DFT results

Q: What does r2SCAN meta-GGA give for Y₂Pd₃PtGe₄ [P4̄m2, No. 115]?
A: The theoretical density is 8.90 g/cm³.

Task: estimate the r2SCAN meta-GGA result for Ta₄VMn₅ [P4/mmm, No. 123].
Answer: theoretical density 12.4 g/cm³

Q: What does r2SCAN meta-GGA give for CaPd₂F₆ [C2/c, No. 15]?
A: The theoretical density is 4.44 g/cm³.

Q: What does r2SCAN meta-GGA give for La₂Pt₂Au [P4/mbm, No. 127]?
A: The theoretical density is 12 g/cm³.

Q: What does r2SCAN meta-GGA give for Ti₆SnBi [Amm2, No. 38]?
A: The theoretical density is 6.96 g/cm³.

Q: What does r²SCAN+U give for W2(PO4)3 [R-3]?
A: The theoretical density is 4.59 g/cm³.

Task: estimate the r2SCAN meta-GGA result for Sr2AgZn4Sn3 [P-4m2].
Answer: theoretical density 6.44 g/cm³

Task: estimate the r2SCAN meta-GGA result for SrMgGe₂O₆ [C2/c, No. 15].
Answer: theoretical density 4.04 g/cm³

Task: estimate the r2SCAN meta-GGA result for Ba7Sc6Al2O19 [P63/mmc].
Answer: theoretical density 5.13 g/cm³

Q: What does r2SCAN meta-GGA give for Ag₂Zn₅Ga [I4mm, No. 107]?
A: The theoretical density is 8.31 g/cm³.

Task: estimate the r2SCAN meta-GGA result for Ce4NS3Cl3 [Cmc21].
Answer: theoretical density 4.89 g/cm³

Q: What does r2SCAN meta-GGA give for BaLaGaO₄ [P2₁/m, No. 11] (remark: elastically unstable)?
A: The theoretical density is 5.71 g/cm³.

Task: estimate the r²SCAN+U result for Sr₂ZrWO₆ [P1̄, No. 2].
Answer: theoretical density 6.76 g/cm³

Task: estimate the r2SCAN meta-GGA result for Bi2ZrO5 [Pnma].
Answer: theoretical density 9.16 g/cm³

Q: What does r2SCAN meta-GGA give for LaCuP₂ [Fmm2, No. 42]?
A: The theoretical density is 5.73 g/cm³.

Q: What does r2SCAN meta-GGA give for AgNbF6 [C2/m]?
A: The theoretical density is 4.02 g/cm³.

Measurements on CuSbS2 (Pnma) find a density of 5.01 g/cm³ (chalcostibite, calculated from X-ray cell).
Task: estimate the r²SCAN+rVV10 result for CuSbS2 [Pnma] (remark: elastically unstable).
Answer: theoretical density 4.66 g/cm³

Q: What does r2SCAN meta-GGA give for SrRuO₄F [C2/m, No. 12]?
A: The theoretical density is 3.72 g/cm³.

Q: What does r2SCAN meta-GGA give for AgZrF5 [Immm]?
A: The theoretical density is 3.91 g/cm³.

Q: What does r²SCAN+rVV10 give for C₉H₈N₂S [P4₃, No. 78]?
A: The theoretical density is 1.48 g/cm³.

Task: estimate the r2SCAN meta-GGA result for Ba₂Cu₅Si₄ [C2/m, No. 12] (remark: elastically unstable).
Answer: theoretical density 5.42 g/cm³

Task: estimate the r2SCAN meta-GGA result for Zr₃FeN [Cmcm, No. 63].
Answer: theoretical density 6.96 g/cm³

Task: estimate the r2SCAN meta-GGA result for CaIn3Sn2 [Cmmm].
Answer: theoretical density 6.45 g/cm³

Q: What does r2SCAN meta-GGA give for BeV₂O₆ [C2/c, No. 15]?
A: The theoretical density is 2.54 g/cm³.

Q: What does r2SCAN meta-GGA give for Ba₆Pd₂O [C2/c, No. 15]?
A: The theoretical density is 4.32 g/cm³.

Q: What does r2SCAN meta-GGA give for Ca₂Pt₃CuSn₄ [P4̄m2, No. 115]?
A: The theoretical density is 9.06 g/cm³.

Task: estimate the r2SCAN meta-GGA result for YSn3 [Amm2].
Answer: theoretical density 6.84 g/cm³

Task: estimate the r²SCAN+rVV10 result for Ba3AsN [C2/m].
Answer: theoretical density 5.52 g/cm³

Q: What does r2SCAN meta-GGA give for Nb₄C₃ [R3m, No. 160]?
A: The theoretical density is 7.73 g/cm³.

Task: estimate the r2SCAN meta-GGA result for ordered LaPt₂Sb₁.₅As₀.₅ [P4̄m2, No. 115].
Answer: theoretical density 11.2 g/cm³

Task: estimate the r²SCAN+rVV10 result for LiSnI3 [Cmc21] (remark: elastically unstable).
Answer: theoretical density 4.37 g/cm³

Q: What does r2SCAN meta-GGA give for ZrTaC [C2/m, No. 12] (remark: elastically unstable)?
A: The theoretical density is 10.2 g/cm³.